platinum rhodium silicide PtRhSi (space group F-43m, no. 216)
functional: LDA
formation enthalpy: -0.80 eV atom⁻¹

magnesium cadmium mercury selenide MgCdHgSe3 (space group P-4m2, no. 115)
functional: PBEsol
formation enthalpy: -0.66 eV atom⁻¹

Cs2KAlCl6 (space group Fm-3m)
functional: PBEsol
formation enthalpy: -1.91 eV atom⁻¹

rubidium hafnium bromide Rb2HfBr6 (space group Fm-3m, no. 225)
functional: PET-MAD-S 1.6 (machine-learned potential)
formation enthalpy: -2.00 eV atom⁻¹

B2AsP (space group Cm, no. 8)
functional: optB86b-vdW
formation enthalpy: -0.21 eV atom⁻¹

ordered AgCl0.75Br0.25 (space group I-42m, no. 121)
functional: LDA
remark: doubtful: it includes the strain energy of another functional's geometry
formation enthalpy: -0.41 eV atom⁻¹

intermetallic Pt2CuZn (space group I4/mmm, no. 139)
functional: r2SCAN+SOC
formation enthalpy: -0.39 eV atom⁻¹

Ag2MgSnCl6 (space group R3)
functional: r2SCAN+SOC
formation enthalpy: -1.21 eV atom⁻¹

intermetallic Hf2Pt3Al (space group R-3m, no. 166)
functional: AM05
formation enthalpy: -0.96 eV atom⁻¹

strontium indium gallium silicide Sr4InGa5Si2 (space group Imm2, no. 44)
functional: HSE06
formation enthalpy: -0.46 eV atom⁻¹

InAl3Sb4 (space group I-42m)
functional: mBEEF
formation enthalpy: -0.26 eV atom⁻¹

Co3AsTe4 (space group I-42m, no. 121)
functional: PET-OMat-S (machine-learned potential)
formation enthalpy: 0.15 eV atom⁻¹

intermetallic Ti2Pt3 (space group C2/m, no. 12)
functional: LDA
remark: doubtful: it includes the strain energy of another functional's geometry
formation enthalpy: -0.93 eV atom⁻¹

intermetallic MgLa3Y2 (space group P4/mmm, no. 123)
functional: rev-vdW-DF2
formation enthalpy: -0.01 eV atom⁻¹

intermetallic Sr2Ag (space group I4/mmm, no. 139)
functional: r2SCAN+D4
formation enthalpy: -0.13 eV atom⁻¹

magnesium gallium selenide (space group R-3m, no. 166)
functional: PET-OMat-S+D3(BJ) (machine-learned potential)
formation enthalpy: -0.77 eV atom⁻¹

Mn3FeNi2Al6 (space group Cmmm)
functional: LDA
remark: doubtful: it includes the strain energy of another functional's geometry
formation enthalpy: -0.41 eV atom⁻¹

hafnium zirconium vanadium nitride Hf2ZrVN2 (space group Pm, no. 6)
functional: PBEsol
formation enthalpy: -1.23 eV atom⁻¹

YHfRuAg (space group P4mm)
functional: PBEsol
formation enthalpy: -0.38 eV atom⁻¹

zirconium niobium nitride ZrNb2N3 (space group P4/nmm, no. 129)
functional: rev-vdW-DF2
remark: doubtful: it includes the strain energy of another functional's geometry
formation enthalpy: -1.44 eV atom⁻¹

Ge2PtSe2S4 (space group Cm, no. 8)
functional: rVV10
formation enthalpy: -0.33 eV atom⁻¹

intermetallic Mg3Zn2Cu (space group Cmmm, no. 65)
functional: r²SCAN
formation enthalpy: -0.07 eV atom⁻¹

In2Al4N3Sb3 (space group P3m1, no. 156)
functional: r²SCAN
formation enthalpy: -0.06 eV atom⁻¹

Ga2AlN2P (space group Cm, no. 8)
functional: PET-OMAD-S (machine-learned potential)
formation enthalpy: -0.61 eV atom⁻¹